- film of Fm-3m Cu(100) on F-43m ZnSe(100): r2SCAN+rVV10 with HSE06 band edges (remark: this method failed a lab check: a barrier's change between two metals on one substrate) n-type barrier height 1.45 eV, p-type barrier height 0.895 eV; vs experiment: Cu on ZnSe: Schottky barrier for electrons 1.1 eV (300 K, n-type, highest reported value)